{"compound": "Mo4W3V4", "space_group": "C2/m, no. 12", "method": "DFT-r2SCAN", "density ρ [g/cm^3]": 11.60, "decomposition energy ΔEd (compound minus competing phases) [meV per atom]": 15, "E_coh [eV atom⁻¹]": 6.02, "total density of states (TDOS) at EF [per eV per atom]": 0.51}
{"compound": "Fe7Mn", "space_group": "I4/mmm, no. 139", "method": "DFT-r2SCAN", "density ρ [g/cm^3]": 7.62, "decomposition energy ΔEd (compound minus competing phases) [meV per atom]": 60, "E_coh [eV atom⁻¹]": 4.42, "total density of states (TDOS) at EF [per eV per atom]": 0.66}
{"compound": "Ni20Al3B6", "space_group": "Fm-3m", "method": "DFT-r2SCAN", "density ρ [g/cm^3]": 7.84, "decomposition energy ΔEd (compound minus competing phases) [meV per atom]": -18, "E_coh [eV atom⁻¹]": 5.26, "total density of states (TDOS) at EF [per eV per atom]": 0.44}
{"compound": "LaAsTe", "space_group": "Pnma", "method": "r2SCAN+rVV10", "density ρ [g/cm^3]": 6.64, "decomposition energy ΔEd (compound minus competing phases) [meV per atom]": -58, "E_coh [eV atom⁻¹]": 4.79}